First-principles data

HSE12s gives VRh3Ga2 (P4/mmm) a calculated band gap of 0.00 eV.
BEEF-vdW predicts that LaPdGaAl2 (Imm2) has a calculated band gap of 0.00 eV.
PBEsol gives the (001) surface of Pu2Pt (Pnma) (18.4-Å-thick slab) a calculated band gap of 0.00 eV.
PBEsol gives the (001) surface of Au2Al (I4_1/amd) (5.7-Å-thick slab) a calculated band gap of 0.00 eV. In experiments on bulk Au2Al (phase not stated), the band gap is 0 eV (metallic, no gap).